Computed values

Crystal & Space group & System & Theory & Remark & Result \\
\hline
reaction Co(tmeda)Cl2(g) + 2 Zn(C2H5)2(g) → Co(s) + 2 Zn(C2H5)Cl(g) + CH3N(CH3)CHCHN(CH3)CH3(g) + C2H4(g) + C2H6(g) + H2(g) & - & tmeda: tetramethylethylenediamine & ωB97M(2) with measured sublimation enthalpies & the same calculation in ωB97M-V missed its lab check & ΔH$_r$ at 298 K 0.66 eV \\
diamond (Fd-3m) with Si on 0.781% of the C sites (1.4×10²¹ cm⁻³) & - & periodic array of neutral dopants, at the undoped r2SCAN lattice, no spin-orbit coupling & LAK on r2SCAN geometries & not checked against measurements & host-band free-carrier density normalised to the dopant density 0.00 \\
CoCl$_2$(10-14) & - & reaction Co* + 2 Cl* + 2 N2H4(g) → Co vacancy + CoCl2(N2H4)2(g) at a top Co atom (originally bonded to 5 Cl), cell area 1.49 nm² & ωB97M-V//r2SCAN+rVV10 & not checked against measurements; another spin state is close in energy & overall reaction energy per atom removed 0.61 eV \\
(101) surface of α-cristobalite SiO$_2$ with 4.9 Q³ silanols/nm² & - & band of the skeletal bend at CH bonded to two C and Hf (the 2nd highest in wavenumber of 3 such; one mode per cell) at the reacting site after the step O-H* + Hf(MeCp)2Me(OMe) → O-Hf(MeCp)Me(OMe)* + MeCpH, simulation cell of 1.6 nm² & GGA-PBEsol & such values missed their lab check in r2SCAN+rVV10; the product may have lower forms & harmonic vibrational wavenumber ν̃ 610 cm^-1 \\
AlN(10-10) with adsorbed NH$_2$ (one per top Al) and H (one per top N) & - & reaction N-H* + N-Ta(NH2)4* → (N)2Ta(NH2)3* + NH3 (condensation; following N-H* + TaCl5 → N-TaCl4* + HCl and then N-TaCl4* + NH3 → N-TaCl3(NH2)* + HCl and then N-TaCl3(NH2)* + NH3 → N-TaCl2(NH2)2* + HCl and then N-TaCl2(NH2)2* + NH3 → N-TaCl(NH2)3* + HCl and then N-TaCl(NH2)3* + NH3 → N-Ta(NH2)4* + HCl; the grafted Ta is bonded to one N of the surface), surface supercell of 0.93 nm² & HSE06-D3(BJ)//r2SCAN+rVV10 & not checked against measurements; a surface group had already gained or lost an atom, unlike in the equation; the starting fragment isn't quite the equation's & activation energy from an intermediate 0.55 eV; reverse activation barrier with an intermediate as starting state 0.55 eV \\
periodic bulk crystal of CaF$_2$ & Fm-3m & etch reaction CaF2(s) + 2 H2(g) → CaH2(g) + 2 HF(g) & ωB97M-V//r2SCAN+rVV10 & only r2SCAN+rVV10 has a lab check's verdict & overall reaction energy per atom removed 8.93 eV \\
Mg-doped polar orthorhombic Hf$_{0.5}$Zr$_{0.5}$O$_2$ (Pca2₁) with Mg on 6.25% of cation sites and charge-compensating vacancies on 3.12% of O sites & - & (111) film, +2% biaxial strain, Hf$_{15}$Zr$_{15}$Mg$_2$O$_{62}$ SQS cell, homogeneous polarization switching with polar and spacer layers interchanged & r2SCAN+rVV10 & not checked against measurements & energy barrier to polarisation reversal, ΔE$_b$ 40.4 meV per formula unit; energy offset of the reversed-polarization state from the starting state, without dopant migration 30.9 meV per formula unit; ½ΔP on switching, c-axis component 40.7 μC/cm²; out-of-plane component of the spontaneous polarization (P$_s$) 23.1 μC/cm² \\
gaseous AlF(NH2) & - & name: amidofluoroaluminium & G0W0@ωB97X-D3(BJ)//ωB97X-D3(BJ) & not checked against measurements & IE of occupied level 1, numbered from the top with degenerate levels merged 8.8 eV; IE of occupied level 2, numbered from the top with degenerate levels merged 10.4 eV; IE of occupied level 3, numbered from the top with degenerate levels merged 14.4 eV; IE of occupied level 4, numbered from the top with degenerate levels merged 14.7 eV; IE of occupied level 5, numbered from the top with degenerate levels merged 14.7 eV; IE of occupied level 6, numbered from the top with degenerate levels merged 15.0 eV \\